hybrid DFT (HSE06) gives the (100) surface plane of orthorhombic GST-124 (Pbam) (Sb-terminated, with Te and Te beneath, from the bulk band edges) an ionisation energy of 4.47 eV.

DFT (r2SCAN) gives the (101) surface plane of tetragonal ScAu2 intermetallic (I4/mmm) (Au-terminated, with Sc beneath) a vertical relaxation of surface gold (negative towards the centre of the slab) of -0.07 Å.

r2SCAN with HSE06 band edges gives Mg substituting for Sc in monoclinic ScCa2SbO6 (P2_1/c) (under the most favorable growth conditions for the defect) (remark: further charges may be stable) a formation energy at the VBM for charge state +1 of 0.68 eV, a formation energy at the VBM for charge state 0 of 1.10 eV and a formation energy at the VBM for charge state -1 of 2.20 eV.

r2SCAN+U+rVV10 predicts that Mn3VCl8 (R-3m) has a net magnetic moment of the monolayer of 12 μB per formula unit, a geometric thickness of one layer (without vdW radii) of 2.80 Å, a lattice strain on going from bulk to free-standing monolayer of 0.0 %, a centre-to-centre layer separation in the crystal of 5.83 Å and a d_min (interlayer, atom to atom) of 3.68 Å.

DFT (r2SCAN) predicts that the (110) surface plane of tetragonal Y2Pd2In intermetallic (P4/mbm) (terminated by half a plane of Y, with Pd beneath) has a work function φ of 3.51 eV.

DFT (r2SCAN) predicts that the (101) surface plane of orthorhombic ZrMnSi (zirconium manganese silicide) (Pnma) (ZrSi-terminated, with Zr beneath) has a local magnetic moment of the topmost Mn atoms of 3.56 Bohr magnetons.

r2SCAN with HSE06 band edges predicts that a B interstitial in cubic dysprosium(III) oxide (Ia-3) (remark: further charges may be stable) has a number of unpaired electrons per defect of charge +3 of 0.00, a number of unpaired electrons per defect of charge +1 of 0.00, a number of unpaired electrons per defect of charge 0 of 1 and a number of unpaired electrons per defect of charge -1 of 0.00.

r2SCAN+U predicts that the Mg_Ni + Ni_Mg antisite pair in cubic Mg6NiO8 (magnesium nickel oxide) (Fm-3m) (charge: 0) has a formation energy of a pair of neighbouring anti-site defects of 2.58 eV.

r2SCAN+U gives the (001) surface plane of tetragonal Ba2NiF6 (barium nickel fluoride) (I4/mmm) (NiF2-terminated, with F beneath and, on the other side, F-terminated, with Ba beneath) a mean E_surf of 0.75 J/m^2, a depth of empty surface states below the conduction band minimum of 1.04 eV and a mean tensile surface stress averaged over in-plane directions of 1.9 N/m.

DFT (r2SCAN) predicts that the (012) surface of CoNi3Si4 (P21/m) (ending in 4 Si over CoNi3) has a scalar surface stress ½ Tr f (positive if tensile) of -0.9 N/m.

DFT (r2SCAN) gives the (103) surface plane of tetragonal Ti2Bi2Sr2OF2 (I4/mmm) (Bi-terminated, with F, Sr, Ti, Sr, F, Bi and TiO beneath and, on the other side, TiO-terminated, with Bi beneath) a mean E_surf of 0.72 J/m^2 and a mean tensile surface stress averaged over in-plane directions of 1.1 N/m.

DD-RSH-CAM predicts that a H interstitial in orthorhombic Sr3SiO (Pnma) (remark: further charges may be stable) has a (+1/−1) level relative to the valence band maximum of 0.59 eV and a (+1/−1) level's depth below the conduction band minimum of 0.06 eV.